Formula; Space group; Case; Theory; Remark; Result
Si; Fd-3m, #227; cleavage fracture on a (111) plane decorated with C_Si substitutional defects, 1.95 C per nm² or 1 per 4 primitive cells of the plane, neutral cell, cut between atomic planes 2.36 Å apart; r²SCAN; -; traction at a rigid opening displacement of 2.2 Å 2.64 GPa
Al; Fm-3m; cleavage through a sheet of Sc on Al sites in the (111) plane, 3.63 Sc per nm² or 1 per 4 primitive cells of the plane, neutral cell, cut between atomic planes 2.30 Å apart; r²SCAN; -; "traction at a rigid opening displacement of 0.25 Å 10.6 GPa; traction at a rigid opening displacement of 0.45 Å 13.4 GPa; traction at a rigid opening displacement of 0.51 Å 13.5 GPa; traction at a rigid opening displacement of 0.65 Å 13.0 GPa; traction at a rigid opening displacement of 0.9 Å 10.8 GPa; traction at a rigid opening displacement of 1.4 Å 6.51 GPa"
Cu; Fm-3m, #225; cleavage along a (111) plane decorated with He interstitials, 4.52 He per nm² or 1 per 4 primitive cells of the plane, neutral cell, cut between atomic planes 2.06 Å apart; r²SCAN; the guests' form in the crystal is probably only metastable; traction at a rigid opening displacement of 2.2 Å 2.38 GPa